We ran ωB97M-V//ωB97X-D3(BJ) on gaseous XeF3 (name: xenon trifluoride) (remark: spin-contaminated) and found that its Xe 5p share of the orbital emptied by vertical ionization is 55 %, its F 2p share of the orbital emptied by vertical ionization is 42 % and its root-mean-square radius of the orbital emptied by vertical ionization is 1.7 Å.